one N2 molecule on free-standing graphene with a divacancy
functional: r2SCAN+rVV10
remark: bonds of the sheet break open; the gas bonds to the opening on its way, and may stay there; the molecule splits and forms again on the way; the molecule can also react with the sheet
ΔE_ZPE from the free gas to the transition state for permeation: 0.031 eV

H_i in a-In-Ga-Zn-O (In:Ga:Zn = 4:2:3), 168-atom sample no. 5
functional: r2SCAN + transition-state theory
remark: a learned potential made the glass; the activation energy is too high, to judge by measurements
log10 of the diffusion pre-exponential factor D0 in cm²/s, charge state +1, 100 to 400 °C: -0.7

(010) surface of non-polar orthorhombic (Pbcn) HfO₂, with water at a chemical potential of -1.5 eV from a free molecule's energy at 0 K, lowest termination found
functional: r2SCAN+rVV10
remark: not checked against measurements
H2O coverage: 3.9 H2O per nm²

InMe3 adsorbed on hydroxylated monoclinic ZrO2(-111), with 2.3 terminal OH, 2.3 bridging OH and 2.3 H2O per nm², coverage 0.75 per nm², intact
functional: r2SCAN+rVV10
remark: a bond of the surface opens
shortest bond from adsorbate In to surface O: 2.32 Å
largest In-C bond length change upon adsorption: 0.054 Å

cadmium(II) telluride, Ag at the Cd position (Ag_Cd), with the pure elements as reservoirs
functional: rev-vdW-DF2 with HSE06 band edges
remark: not checked against measurements
E_form (EF at midgap): 1.05 eV
most stable charge state with the Fermi level at midgap: -1 e

InGaZnO₄ (amorphous, surface OH: 6.9 nm⁻²), band of the O-H stretch of hydrogen-bonded OH bonded to Si (one mode per cell) at the reacting site after the step O-Si(SiCl3)Cl2* + H2O → O-Si(SiCl3)Cl(OH)* + HCl (earlier: Si2Cl6 binds at O-H and loses Cl as HCl; SiCl3 = trichlorosilyl), 1.2 nm² cell
functional: r2SCAN+rVV10
remark: such values missed their lab check in r2SCAN+rVV10; one small patch, and a learned potential made the glass; the product may have lower forms; rough for a hydrogen-bonded group
Morse-estimated fundamental ν01: 2793 cm⁻¹

hydrolysis of the Si–O bond in the SiO₂ cluster model SiF₃-OSi(OH)₃ by H2O in aqueous solution, no further explicit waters, etchant at 1 mol/L, associative path
functional: DLPNO-CCSD(T)/CBS//B3LYP-D4 plus ωB97M-V/SMD solvation
remark: this method missed its lab check
relative Gibbs energy of the post-reaction complex (25 °C, separated reactants as zero): 24.6 kJ mol⁻¹

fragmentation of surface-bound Ta(CH₃)₃Cl₂ into Ta(CH₃)₂Cl₂ and CH₃ adsorbates on Si-terminated TaSi₂(101̄2) after preadsorption of 6.5 × 10¹⁴ I atoms/cm², 1.53 nm² cell
functional: RPBE//rev-vdW-DF2
remark: the surface itself rearranges; the layer rearranges into a higher form than its reference, and a lower one may exist; the search may have missed a lower arrangement of the layer; only an estimate, as no saddle converged
transition-state energy relative to the gas-phase reactant: 3.09 eV

the aqueous cleavage of the Ge-Si bond of GeH2-Si on an edge of a ten-atom cage cut from silicon and capped with H, as on a (100) face, with Si elsewhere (a cluster model of SiGe) by F⁻, 3 further explicit waters, etchant at 1 mol/L, direct path with no adduct
functional: B3LYP-D4/C-PCM
remark: this method missed its lab check; ωB97M-V's barriers for Ge and SiGe are far above those from measured etch rates
Gibbs free energy increase at 25 °C between the two points that define the ωB97M-V barrier: 170.3 kJ mol⁻¹

the reaction SiH3OC(CH3)(CHC(CH3)(O))* → acac* + SiH3* on Ni/Si-terminated NiSi(010) (axes b < a < c), acac: acetylacetonate
functional: harmonic transition-state theory on RPBE//rev-vdW-DF2
log10 of the reactive uptake coefficient per gas-surface collision at T = 300 °C: -2.6

a free-standing (111) film of 6 cation layers cut from cubic (fluorite, Fm-3m) CeO2, 1×2 cell, bare, doped with 2 Gd for Ce and 1 O vacancy per 102 Å² cell, dopants in the second cation layer
functional: one-shot HSE06 on r2SCAN+rVV10 orbitals and geometries
remark: not checked against measurements
solution energy (taking up bixbyite Gd2O3 and giving off fluorite CeO2): 0.043 eV per Gd

fluorinated α-Al₂O₃(0001), θ(F) = 10.2 nm⁻², ligand transfer F* + Ga(CH3)3 → CH3* + GaF(CH3)2, which hands CH3 to a top Al atom (originally bonded to 2 O and 2 F), 1.37 nm² cell
functional: r2SCAN+rVV10
remark: not checked against measurements; the starting site has a lower form
reaction energy from the separated reactants to the separated products: 0.33 eV

HCO adsorbed on Ru(0001) precovered with 2.5 acac per nm², 1.59 nm² cell, acac: acetylacetonate
functional: RPBE//rev-vdW-DF2
remark: the same calculation in rev-vdW-DF2 missed its lab check on clean surfaces; an adsorbed state may be short-lived
E_form (ref. CH₄(g), H₂O(g), H₂(g)): 2.06 eV

(101) face of alpha-cristobalite SiO₂ carrying 4.9 hydroxyls per square nanometre as single silanols, C atom (bonded to 3 C) of intact adsorbed Sc(MeCp)3, coverage 0.61 per nm²
functional: r2SCAN on r2SCAN+rVV10 geometries
remark: partly dissociated, with a bond stretched by over 18%
Q_Bader of C (ground state): -0.06 e
Bader charge of C with the core hole (hole charge included): -1.24 e
number of electrons gained by the adsorbate on core-hole formation from Bader analysis, which overestimates the charge transfer: 0.08

magnesium interstitial in amorphous WSi₂, relaxed from the largest voids, mean over sites
functional: DFT (r2SCAN)
remark: not checked against measurements; a learned potential made the glass
insertion energy relative to bulk Mg: -0.01 eV

a-In-Zn-O (cation ratio In:Zn = 1:3), O atom (neighbours Zn at 1.92 Å (which has 3 O), Zn at 2.01 Å (4 O), Zn at 2.05 Å (4 O), Zn at 2.07 Å (6 O); 2.24 Å from the defect) at an O vacancy with one H 3.2 Å away (charge -1; as H on metal; the missing O was bonded to 4 Zn; the metals nearest to the vacant site are Zn at 1.5 Å, Zn at 1.6 Å, Zn at 2.0 Å, Zn at 2.7 Å and Zn at 3.2 Å)
functional: LAK ΔSCF on r2SCAN geometries
remark: not checked against measurements; a learned potential made the glass; it may ionize in a larger cell; metals trap two of the electrons, and in HSE06 such forms are almost never as stable as charge +1; without the cell's charged background, about 0.2 eV higher per unit of positive charge
EB(O 1s) − ⟨EB(O 1s, defect-free film)⟩: -0.67 eV

Sb at the coincidence interface of Cu(111) with Ti-terminated TiN(111), one solute atom per 0.66 nm², matched at 4:3 surface cells, rotated by 30°, TiN strained by -2.4% and -2.4%
functional: DFT-PBEsol
remark: the same calculation in r2SCAN missed its lab check; an idealized interface, with no sites tried inside the TiN; the conductor would break within itself first
ΔW_sep per solute atom (Rice-Wang), solute on the Cu fracture surface, negative for embrittlement: -1.25 eV

AlN(101̄0) with 1 ML of NH₂ on Al and 1 ML of H on N (1 ML = one per top-layer atom of that element), Mg atom (in C5H5Mg; bonded to 3 C, and to 2 N of the surface) of the adsorbed product of the step N-H* + MgCp2 → N-Mg(C5H5)* + CpH, coverage 1.08 per nm²
functional: PBEsol ΔSCF on r2SCAN+rVV10 geometries
remark: not checked against measurements; the product may have lower forms
Mg 2p3/2 BE shift referenced to Mg bonded to 10 C in the free bis(cyclopentadienyl)magnesium molecule: -1.86 eV

aqueous oxidation of the Ge-Ge bond of Ge(OH)2-Ge on an edge of a ten-atom cage cut from germanium and capped with H, as on a (100) face (a cluster model of germanium) by peracetic acid, 3 further explicit waters, etchant at 1 mol/L, multistep oxidation
functional: ωB97M-V/SMD//B3LYP-D4
remark: this method missed its lab check; B3LYP-D4 and ωB97M-V disagree, so the saddle may be misplaced; probably too high, as this functional overestimates saddles with a long O-O bond; ωB97M-V's barriers for Ge and SiGe are far above those from measured etch rates
gas-phase electronic contribution to ΔG‡ at 25 °C: 28.7 kJ mol⁻¹
continuum solvation correction ΔΔG_solv to the free-energy barrier at 25 °C: 0.4 kJ mol⁻¹
zero-point vibrational energy (ZPVE) contribution to the Gibbs energy of activation at 25 °C: 8.5 kJ mol⁻¹
thermal correction to ΔH‡ at 25 °C (ZPE not included): -1.4 kJ mol⁻¹
−TΔ‡S (25 °C): 62.1 kJ mol⁻¹

trinickel silicide (space group Pm3̄m), Zn at the Ni position (Zn_Ni), rich limits set by the pure elements or spontaneous vacancies, ignoring other compounds
functional: RPBE on r2SCAN geometries
remark: not checked against measurements
Zn impurity formation energy in the Ni-rich limit, referenced to bulk Zn: 0.40 eV
Zn impurity formation energy in the Si-rich limit, referenced to bulk Zn: -0.17 eV

bare GaAs(110), etch step CH3Cl(g) → CH3 (on 1 As) + Cl (on 1 Ga) (CH3Cl breaking its C-Cl bond), 1.35 nm² cell
functional: RPBE//r2SCAN+rVV10
remark: not checked against measurements
ΔE_ads prior to reaction (< 0 when bound): 0.09 eV
product energy relative to the separated reactants: -0.70 eV

slab of Ge(111) whose top-layer atoms are each capped with one H, etch step (*Ge)SiH3 + HCl(g) → *GeH + SiH3Cl(g) (HCl breaking the last Si-Ge back bond), 1.25 nm² cell
functional: r2SCAN+rVV10
Si-Cl distance at the transition state (a bond that the reaction forms): 2.71 Å
Ge-H distance at the transition state (a bond that the reaction forms): 1.79 Å
scissile Cl–H bond length in the transition structure: 1.89 Å
scissile Si–Ge bond length in the transition structure: 2.71 Å
lower bound on the magnitude of the TS imaginary frequency: 461 cm⁻¹

amorphous phase of In-Ga-Zn-O with 5:1:6 cation stoichiometry, O atom (neighbours Ga at 1.94 Å (which has 5 O), In at 2.04 Å (6 O), In at 2.09 Å (5 O); 2.55 Å from the defect) at interstitial H (charge -1; as H on metal; nearest metals In at 1.8 Å, In at 1.9 Å, In at 2.8 Å, Ga at 3.1 Å and In at 3.5 Å)
functional: DFT (r2SCAN)
remark: such values missed their lab check; a learned potential made the glass; usually not the lowest form at this charge; includes a lasting rearrangement of the glass
¹⁷O quadrupole coupling constant (C_Q): 5.10 MHz
quadrupolar asymmetry: 0.53

a-In-Ga-O (cation ratio In:Ga = 2:1), O atom (bonded to 4 In at 2.08 to 2.24 Å), defect-free, quenched sample 5
functional: HSE06 on r2SCAN geometries
remark: such values missed their lab check; a learned potential made the glass
¹⁷O quadrupole coupling constant (C_Q): 2.38 MHz

the reaction Al(CH3)2(Cp)* → Al(CH3)(Cp)* + CH3* on Al/Ru-terminated RuAl(110)
functional: optB88-vdW//rev-vdW-DF2
remark: the same calculation in rev-vdW-DF2 missed its lab check; an adsorbate's ring lies on the surface, and has nearly left its metal; no saddle was found on the path
activation energy along the proposed path, from the adsorbed reactant: 0.01 eV

the gas-phase abstraction CoCl2 + SiCl3 → CoCl + SiCl4
functional: PW6B95-D3(BJ)//ωB97X-D3(BJ)
remark: the same calculation in ωB97M-V missed its lab check on transition metals' reaction enthalpies
ΔH_rxn at 298 K: -55.3 kJ mol⁻¹

anatase TiO₂ co-doped with 2 Sc and 1 W on Ti sites per 16 formula units, lowest arrangement found, stress-free
functional: r2SCAN+rVV10
remark: this method missed its lab check; the rutile cell can't hold a distortion that may lower it; these methods wrongly put other TiO2 phases below rutile
energy relative to rutile: 7.4 meV per formula unit

an extra Ir atom in amorphous SiO2 of ordinary density, built by bond switching, mean over cells' lowest sites
functional: PBEsol on r2SCAN geometries
remark: not checked against measurements; the glass is a bond-switching model; inside a band
ε(3+/2+) − Ev: -1.06 eV

amorphous In-Ga oxide (In:Ga = 1:5), H atom (neighbours Ga at 1.67 Å (which has 3 O), In at 1.93 Å (5 O); nearest O at 2.48 and 2.51 Å; H at 1.89 Å) at an O vacancy holding two H (charge 0; as two H on metals; the missing O was bonded to 1 In and 2 Ga; nearest metals Ga at 1.6 Å, Ga at 2.1 Å, In at 2.4 Å, Ga at 3.2 Å and Ga at 3.6 Å)
functional: DFT (r2SCAN)
remark: such values missed their lab check, which had only other elements; a learned potential made the glass
nuclear quadrupole coupling constant C_Q of ²H: 0.050 MHz
quadrupolar asymmetry: 0.86

Cu-for-Si substitution at the coincidence interface of O-terminated α-quartz SiO₂(0001) on tetragonal MoSi₂(110), one solute atom per 1.59 nm², matched at 9:7 surface cells, rotated by 19°, SiO2 strained by 4.4% and 4%
functional: DFT (r2SCAN)
remark: not checked against measurements; an idealized interface, with no sites tried inside the SiO2; the partner has distorted; the fracture surfaces are metastable; the conductor would break within itself first; the bare oxygen-rich face may have a lower form
fracture-surface segregation energy of a substitutional solute relative to bulk MoSi₂, solute on the MoSi₂ side (negative if bound): -1.72 eV

an O vacancy with added F near the interface of amorphous HfO2 on amorphous SiO2, 2.7 Å into the amorphous HfO2 from interface 1
functional: DFT (r2SCAN)
remark: one site in one model; the glass itself may hold the carrier; includes a wider rearrangement of the stack; the same calculation in HSE06 missed its lab check
defect level (+1/-1) above EV of a-HfO₂: 3.98 eV

aqueous oxidation of the Si-H bond of SiH2(CH3)-H (a cluster model of hydrogen-rich SiC or SiCO) by H2O2, 3 further explicit waters, etchant at 1 mol/L, one-step oxidation
functional: ωB97M-V/C-PCM//B3LYP-D4
remark: this method missed its lab check
Gibbs free energy of the reactant complex relative to the separated reactants at 25 °C: 33.3 kJ mol⁻¹
free energy of activation (ΔG‡) measured from the separate reactants for rupture of the Si-H and O-O bonds to give new Si-O and H-O bonds at 25 °C: 146.5 kJ mol⁻¹
relative Gibbs energy of the post-reaction complex (25 °C, separated reactants as zero): -405.7 kJ mol⁻¹